DFT results

Within r²SCAN+D4, averaged at 300 K, Ar2Hg (P-3m1, no. 164) is found to have a mean hole mass of 0.69 mₑ.

Be4ON2 (Fd-3m) was studied in r²SCAN, where its depth of absorption at 30.4 nm by TDDFT equals 23.5 nm, its depth of absorption at 58.4 nm by TDDFT equals 6.6 nm, its reflectance at 30.4 nm by TDDFT equals 1.47 % and its reflectance at 58.4 nm by TDDFT equals 29.1 %.

BeAlB (F-43m, no. 216) was studied in PBEsol, fully quasi-harmonic, where its mean linear thermal expansion at 300 K in the full quasi-harmonic approximation by PBEsol equals 9.1 10⁻⁶/K.

B2 RhBe was studied in r²SCAN, where its density equals 8.80 g/cm³, its energy above competing phases equals -70 meV/atom, its cohesive energy equals 5.25 eV/atom and its states at Fermi level equals 0.62 per eV per atom. In experiments on it, the density is 9.036 g/cm³ (X-ray density).